Relaxed structures from a DFT study of these cases:
- 3-hexyne adsorbed on a disordered RuO2 layer on Ru(0001), with 3.8 OH per nm² (a model of ruthenium's native oxide)
- the reaction hexyne → C6H10* (in which the surface's O-H bond parts; hexyne = 3-hexyne) on a disordered RuO2 layer on Ru(0001), with 3.8 OH per nm² (a model of ruthenium's native oxide)
- the reaction hexyne → C6H10* (in which its C bonds to the surface's O; hexyne = 3-hexyne) on a disordered RuO2 layer on Ru(0001), with 3.8 OH per nm² (a model of ruthenium's native oxide)
- the reaction hexyne → C6H9* + H* (by C-H scission; hexyne = 3-hexyne) on a disordered RuO2 layer on Ru(0001), with 3.8 OH per nm² (a model of ruthenium's native oxide)
- the reaction O-H* + hexyne → O-(hexyne·H)* (hexyne = 3-hexyne) on a disordered RuO2 layer on Ru(0001), with 3.8 OH per nm² (a model of ruthenium's native oxide)

They can include metastable forms and reference structures, such as a clean host or a free molecule. Learned potentials proposed many of the starting structures, and made any amorphous part.

A slab (C6H16O35Ru91, net moment 2.9 μB), relaxed in r2SCAN+rVV10 with the first 25 atoms held:
148
Lattice="13.485 0 0 -6.7425 11.6784 0 0 0 32.5" pbc="T T F"
Ru 1.348 0.779 6
Ru 4.045 0.779 6
Ru 6.742 0.779 6
Ru 9.44 0.779 6
Ru 12.136 0.779 6
Ru 0 3.114 6
Ru 2.697 3.114 6
Ru 5.394 3.114 6
Ru 8.091 3.114 6
Ru 10.788 3.114 6
Ru -1.348 5.45 6
Ru 1.348 5.45 6
Ru 4.045 5.45 6
Ru 6.742 5.45 6
Ru 9.44 5.45 6
Ru -2.697 7.786 6
Ru 0 7.786 6
Ru 2.697 7.786 6
Ru 5.394 7.786 6
Ru 8.091 7.786 6
Ru -4.045 10.121 6
Ru -1.348 10.121 6
Ru 1.348 10.121 6
Ru 4.045 10.121 6
Ru 6.742 10.121 6
Ru 5.387 1.553 8.019
Ru 1.338 3.9 8.031
Ru 4.035 3.896 8.041
Ru 6.749 3.888 8.047
Ru 9.434 3.882 8.015
Ru -2.68 6.228 8.022
Ru -0.015 6.244 8.032
Ru -4.046 8.546 8.048
Ru 1.356 8.564 8.037
Ru 6.746 8.556 8.019
Ru -5.377 10.918 8.038
Ru -2.701 10.886 8.04
Ru 0.005 1.539 8.065
Ru 8.095 1.546 8.06
Ru 10.779 1.547 8.072
Ru 2.665 1.567 8.069
Ru -1.362 3.894 8.054
Ru 2.735 6.228 8.059
Ru 5.406 6.206 8.086
Ru 8.073 6.24 8.06
Ru -1.346 8.569 8.05
Ru 4.075 8.587 8.066
Ru -0.002 10.89 8.065
Ru 2.714 10.888 8.103
Ru 5.39 10.915 8.068
Ru 9.442 5.432 10.034
Ru 1.338 5.528 10.034
Ru 6.681 0.755 10.111
Ru 4.029 0.874 10.094
Ru 5.46 3.061 10.086
Ru 8.088 3.056 10.099
Ru 10.743 3.097 10.059
Ru -0.04 3.193 10.073
Ru 2.561 3.159 10.147
Ru -2.691 7.742 10.091
Ru -0.014 7.797 10.114
Ru 2.778 7.785 10.097
Ru 8.166 7.78 10.15
Ru 1.253 10.027 10.149
Ru -3.996 10.075 10.108
Ru 6.818 10.253 10.055
Ru 1.315 0.835 10.225
Ru 12.162 0.813 10.174
Ru 9.425 0.855 10.196
Ru -1.304 5.439 10.162
Ru 4.115 5.449 10.196
Ru 6.776 5.36 10.151
Ru 5.431 7.699 10.154
Ru -1.299 10.12 10.164
Ru 4.253 10.058 10.279
O 2.61 10.781 11.383
O -0.579 4.279 11.772
O -2.734 9.9 11.828
O 8.784 2.232 11.929
O 9.485 5.123 11.943
O 6.523 0.623 12.041
O 4.008 1.352 11.961
O 1.197 6.102 12.005
O 2.231 3.482 12.119
O 5.698 7.423 12.077
O 2.982 7.99 12.064
O 11.89 1.127 12.196
Ru 4.151 3.335 12.18
O 8.421 7.665 12.183
Ru 6.827 8.967 12.239
O 5.088 9.99 12.224
O 1.302 1.046 12.257
O 6.877 4.838 12.311
O 4.215 5.328 12.41
Ru 6.534 11.394 12.375
Ru -3.9 11.549 12.351
Ru 6.789 2.534 12.501
Ru -3.001 8.05 12.635
Ru -2.146 5.498 12.698
Ru -0.273 7.511 12.682
Ru 1.684 9.396 12.667
Ru -0.818 10.476 12.78
O -5.383 10.295 12.905
Ru 0.871 4.556 13.151
Ru 2.674 6.483 13.246
O 10.972 3.666 13.274
Ru 8.287 5.862 13.276
Ru 5.782 6.057 13.465
O -1.437 8.72 13.586
Ru 12.052 2.104 13.81
O 5.163 2.68 13.757
Ru 9.278 2.783 13.752
O -0.548 5.843 13.78
O -3.378 6.531 13.82
O 1.306 7.85 13.824
O 0.756 10.596 13.785
O -2.426 11.326 13.859
O 0.102 3.04 14.036
H 4.576 0.565 14.06
H 7.695 0.78 14.104
O 7.61 1.748 14.237
O 12.869 0.285 14.389
H 5.375 3.385 14.422
O 8.443 4.287 14.357
O 4.295 7.083 14.401
O 2.295 4.939 14.606
O 7.17 6.948 14.699
H 5.407 11.424 14.743
O 10.514 1.907 14.862
O 5.736 4.831 15.054
H 4.204 6.757 15.307
H 1.836 5.271 15.389
C 7.102 6.449 15.972
C 6.362 5.306 16.125
H -3.634 6.974 16.095
H 6.761 2.606 16.44
H 7.797 8.261 16.766
C 9.359 6.792 17.05
C 7.879 7.194 16.996
H 8.113 3.433 17.198
C 7.05 3.21 17.301
H 9.462 5.729 17.279
C 6.229 4.502 17.373
H 5.171 4.255 17.511
H -3.607 7.364 17.82
H 7.418 7.041 17.974
H 6.904 2.618 18.205
H 6.542 5.1 18.231

A slab (C6H16O35Ru91, net moment 5.6 μB), relaxed in r2SCAN+rVV10 with the first 25 atoms held:
148
Lattice="13.485 0 0 -6.7425 11.6784 0 0 0 32.5" pbc="T T F"
Ru 1.348 0.779 6
Ru 4.045 0.779 6
Ru 6.742 0.779 6
Ru 9.44 0.779 6
Ru 12.136 0.779 6
Ru 0 3.114 6
Ru 2.697 3.114 6
Ru 5.394 3.114 6
Ru 8.091 3.114 6
Ru 10.788 3.114 6
Ru -1.348 5.45 6
Ru 1.348 5.45 6
Ru 4.045 5.45 6
Ru 6.742 5.45 6
Ru 9.44 5.45 6
Ru -2.697 7.786 6
Ru 0 7.786 6
Ru 2.697 7.786 6
Ru 5.394 7.786 6
Ru 8.091 7.786 6
Ru -4.045 10.121 6
Ru -1.348 10.121 6
Ru 1.348 10.121 6
Ru 4.045 10.121 6
Ru 6.742 10.121 6
Ru 5.388 1.562 8.028
Ru 1.34 3.897 8.03
Ru 4.038 3.902 8.042
Ru 6.739 3.887 8.04
Ru 9.432 3.886 8.019
Ru -2.681 6.22 8.031
Ru -0.024 6.242 8.04
Ru 2.729 6.235 8.05
Ru -4.042 8.546 8.038
Ru -1.344 8.57 8.047
Ru 1.353 8.565 8.035
Ru 6.744 8.558 8.016
Ru -5.372 10.917 8.036
Ru -2.702 10.888 8.039
Ru 0.007 1.542 8.071
Ru 8.1 1.549 8.065
Ru 10.783 1.537 8.071
Ru 2.671 1.567 8.075
Ru -1.357 3.897 8.063
Ru 5.412 6.211 8.072
Ru 8.081 6.232 8.061
Ru 4.075 8.593 8.067
Ru -0.001 10.891 8.056
Ru 2.714 10.88 8.086
Ru 5.391 10.915 8.069
Ru 1.344 5.522 10.03
Ru 6.687 0.748 10.104
Ru 4.046 0.868 10.104
Ru 5.378 3.093 10.104
Ru 8.12 3.051 10.122
Ru 10.737 3.086 10.058
Ru -0.028 3.183 10.082
Ru 2.621 3.171 10.14
Ru 6.78 5.357 10.144
Ru 9.441 5.416 10.065
Ru -2.688 7.738 10.086
Ru 5.432 7.703 10.14
Ru -0.011 7.795 10.114
Ru 2.774 7.791 10.094
Ru 8.163 7.782 10.12
Ru 1.252 10.025 10.145
Ru -3.995 10.064 10.104
Ru 6.825 10.251 10.057
Ru 1.315 0.833 10.216
Ru 12.18 0.818 10.185
Ru 9.424 0.857 10.208
Ru -1.302 5.442 10.204
Ru 4.106 5.455 10.154
Ru -1.3 10.128 10.16
Ru 4.247 10.059 10.281
O 2.602 10.763 11.387
O 8.922 2.227 11.795
O -0.667 4.243 11.793
O -2.71 9.894 11.812
O 6.614 0.573 12.03
O 4.017 1.302 11.985
O 9.507 5.09 12.004
O 1.183 6.042 11.995
O 5.68 7.408 12.045
O 2.269 3.455 12.113
O 8.44 7.661 12.123
O 2.98 7.937 12.067
O 1.308 1.033 12.241
O 11.95 1.153 12.163
Ru 6.81 8.95 12.246
O 5.077 9.986 12.23
O 6.902 4.855 12.277
Ru -3.914 11.511 12.341
Ru 6.95 2.449 12.43
Ru 4.145 3.249 12.36
O 4.163 5.279 12.385
Ru 6.517 11.4 12.358
Ru -2.992 8.047 12.612
Ru -0.262 7.461 12.658
Ru 1.694 9.361 12.666
Ru -2.162 5.486 12.752
Ru -0.795 10.451 12.786
O -5.41 10.28 12.896
Ru 0.85 4.492 13.158
Ru 8.23 5.944 13.247
Ru 2.658 6.423 13.238
Ru 5.767 6.026 13.467
O 5.436 2.734 13.551
O -1.414 8.698 13.553
O 11.048 3.787 13.7
O -0.516 5.829 13.786
O -3.407 6.58 13.824
O 1.293 7.814 13.81
O 0.777 10.558 13.793
Ru 11.964 2.086 13.927
O -2.443 11.255 13.865
O 0.12 2.993 14.024
H 4.548 0.475 14.133
H 7.84 0.706 14.072
Ru 9.545 2.588 14.098
O 7.768 1.679 14.192
O 7.115 7.092 14.335
O 12.99 0.323 14.373
O 10.429 0.964 14.351
O 4.255 7.035 14.397
O 8.359 4.335 14.469
O 2.295 4.858 14.575
H 5.71 3.957 14.767
H 5.595 11.418 14.785
O 5.595 4.894 15.004
H 4.205 6.61 15.266
H 1.865 5.161 15.386
C 8.711 4.265 15.785
C 9.458 3.139 15.967
H -3.828 6.871 16.158
H 7.384 5.788 16.347
H 9.255 0.463 16.633
C 8.273 5.302 16.752
H 10.982 2.217 17.113
C 9.367 6.333 17.06
C 9.914 2.452 17.194
C 9.132 1.161 17.462
H -3.227 5.85 17.464
H 8.067 1.371 17.57
H 7.976 4.792 17.674
H 9.002 7.053 17.792
H 9.808 3.141 18.041
H 9.488 0.683 18.375

A slab (C6H16O35Ru91, net moment 5.9 μB), relaxed in r2SCAN+rVV10 with the first 25 atoms held:
148
Lattice="13.485 0 0 -6.7425 11.6784 0 0 0 32.5" pbc="T T F"
Ru 1.348 0.779 6
Ru 4.045 0.779 6
Ru 6.742 0.779 6
Ru 9.44 0.779 6
Ru 12.136 0.779 6
Ru 0 3.114 6
Ru 2.697 3.114 6
Ru 5.394 3.114 6
Ru 8.091 3.114 6
Ru 10.788 3.114 6
Ru -1.348 5.45 6
Ru 1.348 5.45 6
Ru 4.045 5.45 6
Ru 6.742 5.45 6
Ru 9.44 5.45 6
Ru -2.697 7.786 6
Ru 0 7.786 6
Ru 2.697 7.786 6
Ru 5.394 7.786 6
Ru 8.091 7.786 6
Ru -4.045 10.121 6
Ru -1.348 10.121 6
Ru 1.348 10.121 6
Ru 4.045 10.121 6
Ru 6.742 10.121 6
Ru 5.388 1.561 8.028
Ru 1.34 3.901 8.029
Ru 4.035 3.903 8.041
Ru 6.736 3.886 8.038
Ru 9.431 3.882 8.02
Ru -2.678 6.223 8.026
Ru -0.018 6.242 8.041
Ru -4.041 8.545 8.036
Ru -1.34 8.569 8.049
Ru 1.354 8.565 8.037
Ru 6.744 8.556 8.016
Ru -5.371 10.917 8.036
Ru -2.7 10.888 8.039
Ru 0.009 1.539 8.072
Ru 8.099 1.55 8.068
Ru 10.781 1.537 8.078
Ru 2.671 1.565 8.073
Ru -1.359 3.896 8.059
Ru 2.729 6.236 8.055
Ru 5.411 6.213 8.074
Ru 8.078 6.236 8.055
Ru 4.074 8.593 8.069
Ru 0 10.892 8.059
Ru 2.717 10.885 8.099
Ru 5.391 10.911 8.062
Ru 9.441 5.422 10.042
Ru 1.348 5.523 10.039
Ru 6.685 0.751 10.112
Ru 4.043 0.87 10.104
Ru 5.372 3.092 10.1
Ru 8.11 3.05 10.121
Ru 10.743 3.089 10.063
Ru -0.03 3.186 10.076
Ru 2.613 3.171 10.134
Ru 6.778 5.358 10.141
Ru -2.685 7.739 10.081
Ru 5.435 7.705 10.146
Ru -0.01 7.794 10.122
Ru 2.776 7.793 10.101
Ru 8.173 7.78 10.12
Ru 1.253 10.026 10.149
Ru -3.993 10.065 10.099
Ru 6.828 10.25 10.052
Ru 1.323 0.83 10.222
Ru 12.18 0.826 10.182
Ru 9.419 0.858 10.215
Ru -1.302 5.441 10.188
Ru 4.105 5.455 10.16
Ru -1.301 10.122 10.16
Ru 4.254 10.062 10.287
O 2.606 10.768 11.389
O 8.823 2.269 11.845
O -0.631 4.244 11.781
O -2.688 9.876 11.819
O 6.585 0.581 12.041
O 4.013 1.311 11.981
O 9.519 5.109 11.964
O 1.202 6.04 12.02
O 5.693 7.413 12.05
O 2.253 3.465 12.118
O 8.479 7.669 12.113
O 2.987 7.949 12.071
O 1.346 1.037 12.245
O 12.065 1.208 12.155
Ru 6.843 8.939 12.236
O 5.107 9.999 12.236
O 6.888 4.828 12.265
Ru 6.56 11.402 12.344
Ru -3.888 11.503 12.333
Ru 6.864 2.476 12.447
Ru 4.136 3.262 12.358
O 4.174 5.284 12.404
Ru -2.962 8.023 12.621
Ru -2.154 5.471 12.736
Ru -0.246 7.457 12.675
Ru 1.699 9.368 12.67
Ru -0.789 10.451 12.792
O -5.379 10.269 12.884
Ru 0.835 4.483 13.168
Ru 8.258 5.887 13.236
Ru 2.689 6.441 13.254
O 10.984 3.651 13.442
Ru 5.8 6.005 13.476
O 5.361 2.752 13.574
O -1.396 8.694 13.571
O -0.532 5.815 13.799
O -3.387 6.549 13.823
O 1.313 7.821 13.825
O 0.774 10.556 13.808
O -2.435 11.257 13.868
Ru 12.018 2.023 14.01
Ru 9.367 2.777 13.983
H 4.553 0.478 14.137
H 7.764 0.788 14.136
O 0.06 3.039 14.069
O 10.266 0.754 14.172
O 7.655 1.754 14.264
O 8.416 4.319 14.34
O 7.157 7.075 14.305
O 13.13 0.311 14.383
O 4.292 6.983 14.443
O 2.279 4.883 14.588
H 4.419 10.009 14.883
H 5.92 11.302 14.87
H 6.403 4.197 15.004
O 5.686 4.85 14.992
H 4.241 6.528 15.298
C 10.579 1.017 15.447
H 1.848 5.207 15.39
C 10.456 2.398 15.647
H 2.803 10.079 15.553
C 3.859 10.193 15.803
H -1.382 4.63 16.031
H 10.426 5.17 15.99
C 4.119 11.577 16.399
H 4.129 9.419 16.52
C -2.322 4.63 16.587
H 5.144 11.676 16.774
C 10.696 3.205 16.868
H 10.223 0.06 17.275
H 9.751 3.235 17.428
H 11.422 2.681 17.505
H -2.173 5.172 17.521

A slab (C6H16O35Ru91, net moment 0.4 μB), relaxed in r2SCAN+rVV10 with the first 25 atoms held:
148
Lattice="13.485 0 0 -6.7425 11.6784 0 0 0 32.5" pbc="T T F"
Ru 1.348 0.779 6
Ru 4.045 0.779 6
Ru 6.742 0.779 6
Ru 9.44 0.779 6
Ru 12.136 0.779 6
Ru 0 3.114 6
Ru 2.697 3.114 6
Ru 5.394 3.114 6
Ru 8.091 3.114 6
Ru 10.788 3.114 6
Ru -1.348 5.45 6
Ru 1.348 5.45 6
Ru 4.045 5.45 6
Ru 6.742 5.45 6
Ru 9.44 5.45 6
Ru -2.697 7.786 6
Ru 0 7.786 6
Ru 2.697 7.786 6
Ru 5.394 7.786 6
Ru 8.091 7.786 6
Ru -4.045 10.121 6
Ru -1.348 10.121 6
Ru 1.348 10.121 6
Ru 4.045 10.121 6
Ru 6.742 10.121 6
Ru 5.384 1.564 8.047
Ru -1.361 3.892 8.048
Ru 1.339 3.895 8.02
Ru 4.035 3.891 8.046
Ru 9.434 3.885 8.015
Ru -2.686 6.232 8.03
Ru -0.021 6.244 8.03
Ru 1.352 8.561 8.026
Ru 6.743 8.559 8.016
Ru -5.378 10.9 8.044
Ru -2.696 10.909 8.046
Ru 0.001 10.905 8.046
Ru 0.003 1.537 8.065
Ru 10.786 1.54 8.067
Ru 2.675 1.57 8.061
Ru 8.096 1.55 8.057
Ru 6.741 3.883 8.054
Ru 2.729 6.232 8.052
Ru 5.403 6.201 8.074
Ru 8.072 6.237 8.06
Ru -4.042 8.557 8.078
Ru -1.358 8.563 8.054
Ru 4.07 8.585 8.068
Ru 2.719 10.891 8.091
Ru 5.397 10.91 8.08
Ru 10.747 3.09 10.048
Ru 9.432 5.42 10.044
Ru 1.338 5.516 10.021
Ru 1.363 0.757 10.132
Ru 4.002 0.821 10.115
Ru 6.695 0.755 10.11
Ru 2.583 3.142 10.148
Ru 5.411 3.076 10.133
Ru 8.094 3.06 10.091
Ru -0.038 3.19 10.061
Ru -1.303 5.424 10.143
Ru 6.758 5.351 10.147
Ru -2.67 7.733 10.142
Ru 5.41 7.68 10.14
Ru -0.01 7.806 10.105
Ru 2.775 7.777 10.103
Ru 8.147 7.77 10.139
Ru 1.263 10.031 10.115
Ru -3.953 10.124 10.127
Ru -1.291 10.147 10.095
Ru 6.814 10.219 10.085
Ru 12.174 0.816 10.191
Ru 9.431 0.852 10.184
Ru 4.089 5.416 10.167
Ru 4.234 10.039 10.278
O 2.609 10.774 11.365
O -0.613 4.225 11.749
O 8.852 2.224 11.917
O 6.591 0.538 12.014
O 9.428 5.111 11.959
O 1.158 6.066 11.977
O 5.614 7.325 12.042
O -3.042 10.131 11.999
O 3.877 1.136 12.099
O 2.174 3.379 12.117
O 8.338 7.638 12.142
O 3.007 7.885 12.068
O 1.265 0.746 12.157
O 11.833 1.096 12.193
Ru 6.718 8.863 12.248
O 4.953 9.886 12.241
Ru 4.04 3.111 12.303
O 6.84 4.743 12.31
Ru 6.844 2.452 12.446
O 4.114 5.171 12.431
Ru 6.39 11.285 12.406
Ru -0.301 7.507 12.632
Ru -3.19 8.19 12.632
Ru 1.717 9.318 12.592
Ru -2.23 5.534 12.669
Ru -0.835 10.395 12.694
Ru 0.788 4.542 13.144
O -5.623 10.172 13.083
Ru -4.022 11.54 13.125
Ru 2.617 6.406 13.247
O 10.961 3.735 13.328
Ru 8.177 5.852 13.268
Ru 5.715 5.921 13.492
O -1.517 8.694 13.524
O 5.256 2.49 13.704
O -0.603 5.85 13.737
O 0.751 10.491 13.691
Ru 12.002 2.11 13.801
Ru 9.279 2.807 13.754
O -3.442 6.609 13.752
O 1.274 7.801 13.776
H 5.099 1.541 13.911
H 7.779 0.719 14.042
O 0.077 3 14.037
O -2.043 11.309 14.055
O 7.655 1.68 14.195
O 7.046 7.016 14.338
O 12.751 0.289 14.411
O 8.382 4.288 14.368
O 4.217 6.919 14.446
O 2.077 5.034 14.703
H -2.039 10.75 14.844
H 5.263 11.482 14.789
O 10.495 1.943 14.886
H 2.712 3.162 14.891
C 2.576 1.074 15.015
H 6.332 4.106 14.986
O 5.611 4.755 15.004
C -4.532 11.503 15.018
H -4.107 8.772 15.12
H 4.145 6.483 15.309
C 2.967 2.268 15.448
H 1.529 5.488 15.359
H 7.351 10.184 15.408
C -5.198 10.495 15.868
C -4.307 9.267 16.073
H 4.72 2.965 16.399
H -3.352 9.523 16.537
C 3.781 2.474 16.673
H -4.816 8.541 16.708
H -5.429 10.97 16.826
H 3.986 1.545 17.203
H 3.264 3.172 17.339

A slab (C6H16O35Ru91, net moment 5.1 μB), relaxed in r2SCAN+rVV10 with the first 25 atoms held:
148
Lattice="13.485 0 0 -6.7425 11.6784 0 0 0 32.5" pbc="T T F"
Ru 1.348 0.779 6
Ru 4.045 0.779 6
Ru 6.742 0.779 6
Ru 9.439 0.779 6
Ru 12.136 0.779 6
Ru 0 3.114 6
Ru 2.697 3.114 6
Ru 5.394 3.114 6
Ru 8.091 3.114 6
Ru 10.788 3.114 6
Ru -1.349 5.45 6
Ru 1.348 5.45 6
Ru 4.045 5.45 6
Ru 6.742 5.45 6
Ru 9.439 5.45 6
Ru -2.697 7.786 6
Ru 0 7.786 6
Ru 2.697 7.786 6
Ru 5.394 7.786 6
Ru 8.091 7.786 6
Ru -4.046 10.121 6
Ru -1.349 10.121 6
Ru 1.348 10.121 6
Ru 4.045 10.121 6
Ru 6.742 10.121 6
Ru 5.389 1.561 8.026
Ru 1.342 3.893 8.034
Ru 6.742 3.878 8.025
Ru 9.425 3.878 8.025
Ru -2.674 6.219 8.025
Ru -0.025 6.239 8.041
Ru 2.726 6.236 8.048
Ru 8.084 6.245 8.037
Ru -4.043 8.548 8.042
Ru -1.347 8.569 8.048
Ru 1.349 8.564 8.035
Ru 6.746 8.562 8.024
Ru -5.373 10.917 8.04
Ru -2.706 10.889 8.04
Ru 0.006 1.542 8.079
Ru 10.788 1.531 8.072
Ru 2.674 1.566 8.072
Ru 8.101 1.552 8.067
Ru -1.354 3.895 8.069
Ru 4.045 3.901 8.056
Ru 5.4 6.224 8.056
Ru 4.074 8.595 8.071
Ru -0.006 10.89 8.056
Ru 2.714 10.877 8.082
Ru 5.394 10.918 8.066
Ru 9.44 5.425 10.027
Ru 1.347 5.517 10.026
Ru 6.684 0.738 10.101
Ru 4.053 0.861 10.109
Ru 5.387 3.089 10.105
Ru 10.731 3.078 10.064
Ru -0.02 3.179 10.094
Ru 2.638 3.172 10.142
Ru 6.772 5.393 10.08
Ru 4.098 5.462 10.146
Ru -2.694 7.722 10.083
Ru 5.422 7.71 10.148
Ru -0.019 7.791 10.116
Ru 2.772 7.789 10.099
Ru 8.166 7.782 10.134
Ru 1.244 10.023 10.139
Ru -3.99 10.062 10.114
Ru 6.823 10.263 10.061
Ru 1.324 0.831 10.206
Ru 9.435 0.845 10.201
Ru 12.173 0.839 10.229
Ru 8.121 3.032 10.156
Ru -1.307 5.45 10.232
Ru -1.307 10.127 10.157
Ru 4.239 10.069 10.28
O 2.591 10.74 11.392
O 8.99 2.172 11.753
O -0.684 4.207 11.8
O -2.756 9.807 11.841
O 9.539 5.056 11.934
O 6.588 0.53 12.017
O 4.054 1.275 11.993
O 1.185 5.985 11.987
O 2.36 3.41 12.111
O 6.768 5.074 12.055
O 5.63 7.472 12.075
O 2.975 7.897 12.073
O 1.334 1.014 12.23
O 11.93 1.195 12.186
O 8.455 7.661 12.154
Ru 6.814 8.973 12.236
O 5.074 10.011 12.228
Ru 4.243 3.203 12.395
O 4.154 5.259 12.364
Ru 6.491 11.442 12.356
Ru -3.901 11.495 12.362
Ru 7.13 2.296 12.606
Ru -2.984 7.941 12.643
Ru 1.672 9.298 12.638
Ru -0.284 7.381 12.664
Ru -2.162 5.405 12.777
Ru -0.814 10.378 12.767
O -5.434 10.307 12.91
Ru 8.191 5.815 13.139
Ru 0.877 4.434 13.161
Ru 2.65 6.377 13.241
Ru 5.744 6.046 13.44
O 5.53 2.631 13.6
O -1.411 8.631 13.573
O 8.069 3.906 13.729
O 0.264 2.865 13.841
O 10.957 3.685 13.846
O -0.509 5.733 13.821
O -3.438 6.45 13.828
O 1.278 7.765 13.803
O 0.782 10.521 13.755
O -2.44 11.221 13.866
H 4.58 0.44 14.11
H 8.267 0.58 14.172
Ru 11.984 2.053 14.232
O 8.089 1.538 14.276
O 12.832 0.174 14.381
O 7.199 6.913 14.351
O 4.227 6.982 14.447
O 2.293 4.814 14.588
Ru 9.43 2.93 14.66
H 5.738 3.931 14.692
H 5.446 11.201 14.687
O 5.574 4.861 14.934
H 4.194 6.468 15.269
H 1.85 5.156 15.376
C -1.091 2.641 16.131
H -0.423 4.611 16.119
C 11.538 1.698 16.203
O 9.324 3.325 16.275
H 0.822 3.406 16.403
H 9.849 0.448 16.472
C -0.208 3.68 16.66
H 4.648 11.414 16.905
C 10.805 0.662 16.955
C -0.368 3.877 18.167
C 10.585 1.067 18.412
H -1.397 4.137 18.415
H 10.003 1.987 18.465
H 0.281 4.683 18.512
H -0.1 2.97 18.709
H 10.043 0.281 18.938
H 11.537 1.229 18.917

A slab (H6O35Ru91, net moment 5.6 μB), relaxed in r2SCAN+rVV10 with the first 25 atoms held:
132
Lattice="13.485 0 0 -6.7425 11.6784 0 0 0 32.5" pbc="T T F"
Ru 1.348 0.779 6
Ru 4.045 0.779 6
Ru 6.742 0.779 6
Ru 9.439 0.779 6
Ru 12.136 0.779 6
Ru 0 3.114 6
Ru 2.697 3.114 6
Ru 5.394 3.114 6
Ru 8.091 3.114 6
Ru 10.788 3.114 6
Ru -1.349 5.45 6
Ru 1.348 5.45 6
Ru 4.045 5.45 6
Ru 6.742 5.45 6
Ru 9.439 5.45 6
Ru -2.697 7.786 6
Ru 0 7.786 6
Ru 2.697 7.786 6
Ru 5.394 7.786 6
Ru 8.091 7.786 6
Ru -4.046 10.121 6
Ru -1.349 10.121 6
Ru 1.348 10.121 6
Ru 4.045 10.121 6
Ru 6.742 10.121 6
Ru 5.388 1.559 8.026
Ru 1.346 3.893 8.041
Ru 6.742 3.879 8.027
Ru 9.424 3.877 8.018
Ru -2.674 6.223 8.02
Ru -0.02 6.237 8.039
Ru 8.082 6.244 8.036
Ru -4.043 8.549 8.044
Ru -1.346 8.571 8.049
Ru 1.35 8.564 8.035
Ru 6.747 8.562 8.021
Ru -5.372 10.918 8.04
Ru -2.704 10.892 8.042
Ru 0.006 1.544 8.073
Ru 8.097 1.549 8.061
Ru 10.786 1.535 8.065
Ru 2.677 1.575 8.086
Ru -1.356 3.89 8.069
Ru 4.042 3.897 8.061
Ru 2.726 6.232 8.051
Ru 5.403 6.218 8.056
Ru 4.075 8.592 8.065
Ru -0.005 10.89 8.057
Ru 2.712 10.872 8.077
Ru 5.396 10.918 8.074
Ru 9.443 5.43 10.013
Ru 1.342 5.526 10.038
Ru 6.691 0.744 10.098
Ru 4.053 0.868 10.119
Ru 5.405 3.086 10.104
Ru 10.726 3.076 10.061
Ru -0.028 3.183 10.095
Ru 6.775 5.387 10.09
Ru -2.692 7.729 10.084
Ru 5.426 7.697 10.142
Ru -0.015 7.789 10.113
Ru 2.774 7.789 10.096
Ru 8.165 7.78 10.132
Ru 1.249 10.024 10.14
Ru -3.988 10.065 10.111
Ru 6.827 10.261 10.066
Ru 1.316 0.835 10.21
Ru 9.439 0.845 10.181
Ru 12.169 0.807 10.201
Ru 8.112 3.024 10.15
Ru 2.627 3.174 10.197
Ru -1.31 5.44 10.188
Ru 4.103 5.462 10.152
Ru -1.302 10.133 10.164
Ru 4.251 10.056 10.277
O 2.608 10.753 11.379
O 9.08 2.206 11.722
O -0.637 4.236 11.814
O -2.748 9.847 11.832
O 9.543 5.107 11.914
O 6.628 0.564 12.016
O 4.035 1.306 12.003
O 1.19 6.05 12
O 2.272 3.43 12.145
O 6.789 5.043 12.079
O 5.656 7.448 12.064
O 2.989 7.924 12.07
O 1.297 1.016 12.243
O 11.785 1.071 12.211
O 8.456 7.657 12.15
Ru 6.816 8.956 12.242
O 5.077 9.97 12.229
Ru 4.178 3.247 12.383
O 4.143 5.286 12.368
Ru 6.504 11.384 12.379
Ru -3.906 11.513 12.361
Ru 7.221 2.319 12.638
Ru -2.993 7.992 12.644
Ru 1.701 9.34 12.644
Ru -2.142 5.49 12.729
Ru -0.273 7.466 12.676
Ru -0.795 10.413 12.767
O -5.41 10.291 12.911
Ru 0.86 4.509 13.18
Ru 8.216 5.811 13.156
Ru 2.666 6.427 13.253
O 5.59 2.729 13.481
Ru 5.763 6.039 13.451
O 11.001 3.709 13.598
O -1.422 8.683 13.587
Ru 12.074 2.096 13.8
O 8.179 3.9 13.777
O -0.527 5.83 13.796
O -3.419 6.48 13.82
O 1.301 7.817 13.814
O 0.797 10.553 13.757
O -2.425 11.242 13.854
H 4.579 0.457 14.126
H 8.344 0.566 14.143
O 0.087 3.065 14.156
O 8.197 1.529 14.256
O 12.888 0.312 14.387
O 7.219 6.91 14.356
O 4.257 7.01 14.439
Ru 9.621 2.871 14.59
O 2.299 4.881 14.597
H 5.782 3.944 14.712
H 5.495 11.431 14.83
O 5.575 4.865 14.945
H 4.207 6.548 15.29
H 1.88 5.186 15.414
O 9.858 2.999 16.219
